Computed values

Task: estimate the DFT-r2SCAN result for Eu5Si3O12F in P-1.
Answer: formation enthalpy -3.41 eV atom⁻¹